Calculated properties

Formula; Case; Functional; Remark; Quadrupole coupling C_Q of ¹¹⁵In [MHz]
low-density amorphous InGaZnO₄ (5.24 g/cm³); "In atom (bonded to 6 O; 3.96 Å from the defect) at interstitial H (charge -1; as a hydroxyl; nearest metals Ga at 2.5 Å, In at 2.6 Å, In at 2.9 Å, Ga at 2.9 Å and In at 3.0 Å)"; LAK on r²SCAN geometries; "such values missed their lab check, which had only other elements; a learned potential made the glass; metals trap two of the electrons, and in HSE06 such forms are almost never as stable as charge +1; includes a lasting rearrangement of the glass"; 142